When Ge4SnSiN8 (R3m) is calculated with LDA (remark: doubtful: it includes the strain energy of another functional's geometry), the energy of mixing from Ge2SiN4 and Ge2SnN4 in the R3m structure is 55.39 meV/atom.